rock-salt SnTe in Fm-3m, (001) surface, 6.3 Å film | HSE | calculated band gap 0.82 eV; vs expt.: bulk SnTe (NaCl type, Fm-3m): band gap = 0.3 eV
wurtzite AlN in P63mc | HSE06@PBE | calculated band gap 5.60 eV; vs expt.: band gap = 6.2 eV (2H, 300 K)